Simulation summary

crystal  method  remark  result
Ga_Si at the a-Ti₀.₅₀Si₀.₅₀/Si contact (plane 3, site 1, 4 Si neighbours, sample 14)  HSE06 + SOC  the film changed  segregation energy E_seg from the bulk -1.35 eV; electron SBH shift 0.375 eV
S-for-Si substitution in layer 1 of a-Ti₀.₆₂Si₀.₃₈/Si interface sample 2 (site 1, NN: 2 Ti + 5 Si)  HSE06 + SOC  -  segregation energy E_seg from the bulk -1.59 eV; electron SBH shift 0.0164 eV
P for Ge in plane 3 (site 4, with 4 Si as neighbours) at a contact of amorphous Ti0.50(Si,Ge)0.50 on Si0.5Ge0.5, sample 2  PET-MAD (a learned potential, unrelaxed)  -  segregation energy E_seg from the bulk 0.27 eV
S-for-Ge substitution at plane 1, site 3 (1 Ge + 3 Si coordination) in a-Ti₀.₅₀(Si,Ge)0.50-on-Si₀.₅Ge₀.₅ contact sample 15  r²SCAN (VASP, relaxed)  -  segregation energy E_seg from the bulk -1.77 eV; electron SBH shift -0.507 eV; excess volume introduced by the dopant -0.00221 Å³
As-for-Si substitution in layer 1 of a-Ti₀.₅₀Si₀.₅₀/Si interface sample 26 (site 1, NN: 3 Ti + 3 Si)  PET-MAD (a learned potential, unrelaxed)  -  segregation energy E_seg from the bulk 0.00826 eV
P_Si at the a-Ti₀.₅₀Si₀.₅₀/Si contact (plane 4, site 1, 4 Si neighbours, sample 3)  r²SCAN (VASP, relaxed)  -  segregation energy E_seg from the bulk -0.0269 eV; electron SBH shift -0.312 eV; excess volume introduced by the dopant 2.66 Å³
C for Si in plane 1 (site 1, with 3 Ti, 2 Ge and 1 Si as neighbours) at a contact of amorphous Ti0.50(Si,Ge)0.50 on Si0.5Ge0.5, sample 2  r²SCAN (VASP, relaxed)  -  segregation energy E_seg from the bulk -0.808 eV; electron SBH shift 0.158 eV; excess volume introduced by the dopant -15.0 Å³
Se_Si at the a-Ti₀.₃₃Si₀.₆₇/Si contact (plane 2, site 1, 4 Si neighbours, sample 1)  r²SCAN (VASP, relaxed)  -  segregation energy E_seg from the bulk -1.17 eV; electron SBH shift -0.412 eV; excess volume introduced by the dopant 4.34 Å³
substitutional Al on Si site 5 (6 Ti and 2 Si neighbors) in the film of the amorphous Ti₀.₃₃Si₀.₆₇/Si contact (sample 1)  PET-MAD (a learned potential, unrelaxed)  -  segregation energy E_seg from the bulk -0.23 eV
Se for Si in plane 4 (site 1, with 1 Ge and 3 Si as neighbours) at a contact of amorphous Ti0.33(Si,Ge)0.67 on Si0.5Ge0.5, sample 4  r²SCAN (VASP, unrelaxed)  -  segregation energy E_seg from the bulk -0.182 eV; electron SBH shift -0.414 eV
In substituting for Si in the film (site 10, 4 Ti and 3 Si neighbors) of the amorphous Ti₀.₅₀Si₀.₅₀/Si contact (wide sample 10)  PET-MAD (a learned potential, unrelaxed)  -  segregation energy E_seg from the bulk -1.05 eV
interstitial Sb in the amorphous film of an a-Ti₀.₅₀Ge₀.₅₀/Ge contact (site 1, 3 Ti and 5 Ge neighbors, sample 1)  HSE06 + SOC  -  segregation energy E_seg from the bulk -1.06 eV; electron SBH shift -0.0321 eV
Al_Ge at the a-Ti₀.₅₀(Si,Ge)0.50/Si₀.₅Ge₀.₅ interface (layer 1, site 2, neighbors: 3 Ti + 2 Ge + 1 Si, sample 10)  HSE06 + SOC  -  segregation energy E_seg from the bulk -0.511 eV; electron SBH shift 0.0707 eV
In_Si at the a-Pt₀.₅₀Si₀.₅₀/Si contact (plane 2, site 1, 4 Si neighbours, sample 1)  r²SCAN (VASP, relaxed, spin orbit: False)  -  segregation energy E_seg from the bulk -0.301 eV; electron SBH shift -0.0967 eV; excess volume introduced by the dopant 3.18 Å³
B in a void of the film (site 1, with 2 Pt as neighbours) at a contact of amorphous Pt0.50Si0.50 on Si, sample 3  PET-MAD (a learned potential, unrelaxed)  -  segregation energy E_seg from the bulk 1.90 eV
B_Si at the a-Ti₀.₅₀Si₀.₅₀/Si contact (plane 5, site 1, 4 Si neighbours, sample 23)  HSE06 + SOC  -  segregation energy E_seg from the bulk -0.551 eV; electron SBH shift 1.02 eV